Simulation summary

Within HSE06 with spin-orbit coupling, Al2PbO4 (Ama2, orthorhombic) is found to have a HSE06 overall share of conduction-band-edge spins along a single axis of 61 %, a difference between the minimum direct gap and the fundamental gap (HSE06+SOC) of 0.00 eV and a valley splitting at the valence band maximum (HSE06) of 0.000 meV.